Cs2Ga2BrCl5 in P1 by PBEsol -> hole eff. mass (directional harmonic avg.) 1.789 m0, highest Gamma-point phonon wavenumber of the calculated cell 356.2 cm⁻¹
cubic ordered Sn0.375Si0.625 in P-43m by MS1 -> hole eff. mass (directional harmonic avg.) 0.182 m0
monoclinic Bi2NbO8Ta in C2 by PBEsol -> hole eff. mass (directional harmonic avg.) 0.682 m0, Voigt–Reuss–Hill shear modulus 60.02 GPa, Hill-averaged Young's modulus 158.7 GPa, highest Gamma-point phonon wavenumber of the calculated cell 745.7 cm⁻¹, mixing energy relative to BiNbO4 and BiTaO4 in the C2/c structure 0.512 meV per atom, Poisson's ratio (Hill) 0.322
Mg2Pb5Se2Te5 in R3m by mBEEF (remark: doubtful: the gap is so narrow that the bands may be inverted) -> hole eff. mass (directional harmonic avg.) 0.978 m0
rhombohedral CdGaInO6Si in R3 by r2SCAN (remark: doubtful) -> hole eff. mass (directional harmonic avg.) 2.235 m0
trigonal InLiS2 in P3m1 by LDA (remark: doubtful) -> hole eff. mass (directional harmonic avg.) 0.627 m0
orthorhombic ordered Cs0.5Rb0.5Se in Pmc2_1 by MGGAC -> hole eff. mass (directional harmonic avg.) 1.002 m0
SrCaPd2O6 in Amm2 by LDA -> hole eff. mass (directional harmonic avg.) 2.071 m0, mixing energy relative to CaPdO3 and SrPdO3 in the Cmcm structure 7.423 meV per atom
rhombohedral Be3MgSeTe3 in R3m by r2SCAN -> hole eff. mass (directional harmonic avg.) 0.450 m0
tetragonal BiCa2K2Sb in P4mm by HISS+SOC (remark: doubtful) -> hole eff. mass (directional harmonic avg.) 0.624 m0
orthorhombic Li2Rb2Te4Zr in C222 by WC -> hole eff. mass (directional harmonic avg.) 0.623 m0
monoclinic BrClI6Mg4 in Cm by SCAN+rVV10 -> hole eff. mass (directional harmonic avg.) 0.683 m0
PdTeO4 in C2/c by EV93 (remark: doubtful) -> hole eff. mass (directional harmonic avg.) 5.699 m0
rhombohedral BeSSe4Zn4 in R3m by r2SCAN -> hole eff. mass (directional harmonic avg.) 0.374 m0
tetragonal Cd2HgS4Zn in P-42m by PBEsol -> hole eff. mass (directional harmonic avg.) 0.235 m0, Voigt–Reuss–Hill shear modulus 20.35 GPa, Hill-averaged Young's modulus 55.28 GPa, highest Gamma-point phonon wavenumber of the calculated cell 296.5 cm⁻¹, mixing energy relative to Cd3HgS4 and Zn3HgS4 in the P-43m structure 4.201 meV per atom, Poisson's ratio (Hill) 0.358
monoclinic AuBaNaSe2 in P2/c by AM05 -> hole eff. mass (directional harmonic avg.) 0.700 m0